LaAl0.5In0.5O3/KNbO3 on KNbO3(001) | a dielectric-dependent hybrid + spin-orbit coupling | VBO (first layer relative to the second layer) -0.267 eV | calculated band gap of the first layer 6.160 eV | calculated band gap of the second layer 2.889 eV